Simulation summary

Task: estimate the PBEsol ΔSCF on r2SCAN+rVV10 geometries result for a surface Ta atom (bonded to 4 N, and to N of the adsorbate; 0.6 Å below the adsorbate-free surface's top heavy atom) beside reacted trisilylamine (split into SiH2 (on N and Ta), 3 × H (on Ta) and H4NSi2 (on N and Ta)) on TaN(100) (cubic, clean, distorted) (surface concentration Γ = 0.65 nm⁻²) (remark: its lab check passed, but had no case like this; the thin slab distorts; the surface is metastable, as it has a lower form; the slab is probably too thin, so it may be 0.4 eV off; other products may be lower).
Answer: core-level Ta 4f7/2 binding-energy shift (relative to the substrate's own line) -0.45 eV